Computed values

adsorbed MoBr$_4$ on Si-terminated Mo$_5$Si$_3$(110) by rev-vdW-DF2 (remark: some starts fell apart, so it may be short-lived) → smallest bond length between Mo of the adsorbate and Si of the surface 2.45 Å, minimum Mo-Mo bond length between adsorbate and surface 2.90 Å, smallest bond length between Br of the adsorbate and Mo of the surface 2.68 Å, r$_{max}$(Mo–Br), adsorbate-internal bonds 2.65 Å